{"formula": "HZO", "sg": "Pc", "case": "Ta incorporated on the Hf sublattice paired with F incorporated on the O sublattice (Ta(Hf)–F(O)), polar orthorhombic phase, Hf and Zr in alternate (001) planes, charge -1, spin 1/2, on the O site with 2 Hf and 2 Zr at a mean 2.19 Å, about C1 symmetry, nucleus: O with 1 Ta at 2.09 Å, 2 Zr at 2.09 to 2.10 Å and 1 Hf at 2.48 Å, 2.09 Å from the atom with the most spin", "xc": "hybrid DFT (HSE06)", "remark": "this charge is never the stable one", "¹⁷O A-tensor eigenvalue of smallest magnitude [MHz]": 2.98, "principal component of A(¹⁷O) with the second-largest magnitude [MHz]": 5.59, "¹⁷O HFC principal value A_ii (greatest in magnitude) [MHz]": -12.8, "core-polarization contribution to the ¹⁷O isotropic hyperfine coupling constant [MHz]": 3.20}
{"formula": "monoclinic zirconia", "sg": "P21/c", "case": "Ti incorporated on the Zr sublattice paired with La incorporated on the Zr sublattice (Ti(Zr)–La(Zr)), charge 0, spin 1/2, about C1 symmetry, nucleus: O with 3 Zr at 2.05 to 2.18 Å, 2.71 Å from the atom with the most spin", "xc": "hybrid DFT (HSE06)", "remark": "a lower, rearranged state exists", "¹⁷O A-tensor eigenvalue of smallest magnitude [MHz]": 0.41, "principal component of A(¹⁷O) with the second-largest magnitude [MHz]": 0.49, "¹⁷O HFC principal value A_ii (greatest in magnitude) [MHz]": -10.7, "core-polarization contribution to the ¹⁷O isotropic hyperfine coupling constant [MHz]": 2.94}
{"formula": "monoclinic HfO2", "sg": "P21/c", "case": "Se on O's site, charge +3, spin 1/2, on the O site with 3 Hf at a mean 2.08 Å, about C1 symmetry, nucleus: O with 4 Hf at 2.15 to 2.32 Å, 2.94 Å from the atom with the most spin", "xc": "hybrid DFT (HSE06)", "remark": "this charge is never the stable one", "¹⁷O A-tensor eigenvalue of smallest magnitude [MHz]": -1.41, "principal component of A(¹⁷O) with the second-largest magnitude [MHz]": -1.55, "¹⁷O HFC principal value A_ii (greatest in magnitude) [MHz]": -8.74, "core-polarization contribution to the ¹⁷O isotropic hyperfine coupling constant [MHz]": 1.89}
{"formula": "α-alumina", "case": "Ca incorporated on the Al sublattice paired with C incorporated on the O sublattice (Ca(Al)–C(O)), charge -1, spin 1, about C1 symmetry, nucleus: O with 3 Al at 1.81 to 1.98 Å and 1 Ca at 2.27 Å, 2.71 Å from the atom with the most spin", "xc": "hybrid DFT (HSE06)", "¹⁷O A-tensor eigenvalue of smallest magnitude [MHz]": -8.32, "principal component of A(¹⁷O) with the second-largest magnitude [MHz]": -8.35, "¹⁷O HFC principal value A_ii (greatest in magnitude) [MHz]": -21.1, "core-polarization contribution to the ¹⁷O isotropic hyperfine coupling constant [MHz]": 3.07}
{"formula": "hafnium silicate", "sg": "I41/amd", "case": "H interstitial paired with P incorporated on the Si sublattice (H(i)–P(Si)), charge -1, spin 1/2, about C1 symmetry, nucleus: O with 1 P at 1.73 Å and 2 Hf at 2.09 to 2.12 Å, 1.73 Å from the atom with the most spin", "xc": "hybrid DFT (HSE06)", "remark": "this charge is never the stable one", "¹⁷O A-tensor eigenvalue of smallest magnitude [MHz]": -61.2, "principal component of A(¹⁷O) with the second-largest magnitude [MHz]": -61.7, "¹⁷O HFC principal value A_ii (greatest in magnitude) [MHz]": -101, "core-polarization contribution to the ¹⁷O isotropic hyperfine coupling constant [MHz]": 9.56}
{"formula": "beta-gallium oxide", "sg": "C2/m", "case": "Mg incorporated on the Ga sublattice paired with In incorporated on the Ga sublattice (Mg(Ga)–In(Ga)), charge 0, spin 1/2, on the Ga site with 6 O at a mean 2.00 Å and the Ga site with 6 O at a mean 2.00 Å, about C1 symmetry, nucleus: O with 3 Ga at 1.85 to 1.93 Å, 2.75 Å from the atom with the most spin", "xc": "hybrid DFT (HSE06)", "¹⁷O A-tensor eigenvalue of smallest magnitude [MHz]": 0.56, "principal component of A(¹⁷O) with the second-largest magnitude [MHz]": 0.72, "¹⁷O HFC principal value A_ii (greatest in magnitude) [MHz]": -17.4, "core-polarization contribution to the ¹⁷O isotropic hyperfine coupling constant [MHz]": 4.73}
{"formula": "alpha-quartz silica", "case": "Li interstitial paired with N incorporated on the O sublattice (Li(i)–N(O)), charge +1, spin 1/2, about C1 symmetry, nucleus: O with 2 Si at 1.61 to 1.62 Å, 2.65 Å from the atom with the most spin", "xc": "hybrid DFT (HSE06)", "¹⁷O A-tensor eigenvalue of smallest magnitude [MHz]": -5.92, "principal component of A(¹⁷O) with the second-largest magnitude [MHz]": -6.21, "¹⁷O HFC principal value A_ii (greatest in magnitude) [MHz]": -19.2, "core-polarization contribution to the ¹⁷O isotropic hyperfine coupling constant [MHz]": 3.17}
{"formula": "rutile germanium dioxide", "sg": "P42/mnm", "case": "H interstitial paired with As incorporated on the Ge sublattice (H(i)–As(Ge)), charge +1, spin 1/2, about C1 symmetry, nucleus: O with 2 Ge at 1.87 to 1.90 Å and 1 As at 1.97 Å, 1.97 Å from the atom with the most spin", "xc": "hybrid DFT (HSE06)", "remark": "this charge is never the stable one", "¹⁷O A-tensor eigenvalue of smallest magnitude [MHz]": -96.2, "principal component of A(¹⁷O) with the second-largest magnitude [MHz]": -97.1, "¹⁷O HFC principal value A_ii (greatest in magnitude) [MHz]": -137, "core-polarization contribution to the ¹⁷O isotropic hyperfine coupling constant [MHz]": 9.21}